DFT results

SrGeMoO$_{6}$ (space group No. 149) (-1.5% biaxial strain in the (11-20) plane) was studied in DFT-PBE, where its out-of-plane strain ε$_{⊥}$ for the (11$\bar{2}$0) orientation equals 1.322 %.
Within DFT (LDA), Al$_{5}$ScN$_{6}$ (space group No. 146) (+1% biaxial strain in the (11-20) plane) is found to have an out-of-plane strain ε$_{⊥}$ for the (11$\bar{2}$0) orientation of -0.816 %.
Al$_{2}$PBi (space group No. 160) (+0.75% biaxial strain in the (11-20) plane) was studied in DFT-PBE, where its out-of-plane strain ε$_{⊥}$ for the (11$\bar{2}$0) orientation equals -0.470 %.
InAlPAs (space group No. 160) (+0.8% biaxial strain in the (11-20) plane) was studied in DFT-PBE, where its out-of-plane strain ε$_{⊥}$ for the (11$\bar{2}$0) orientation equals -0.481 %.
Within DFT-PBE, SrKCO$_{3}$F (space group No. 187) (+3% biaxial strain in the (11-20) plane) is found to have an out-of-plane strain ε$_{⊥}$ for the (11$\bar{2}$0) orientation of -1.814 %.
GaInO$_{3}$ (space group No. 155) (-0.5% biaxial strain in the (11-20) plane) was studied in DFT-PBE, where its out-of-plane strain ε$_{⊥}$ for the (11$\bar{2}$0) orientation equals 0.435 %.
Within DFT-PBEsol, alpha-Si$_{3}$N$_{4}$ (-1% biaxial strain in the (11-20) plane) is found to have an out-of-plane strain ε$_{⊥}$ for the (11$\bar{2}$0) orientation of 0.697 %.
Within DFT-PBE, wurtzite InSb (+2% biaxial strain in the (11-20) plane) is found to have an out-of-plane strain ε$_{⊥}$ for the (11$\bar{2}$0) orientation of -1.269 %.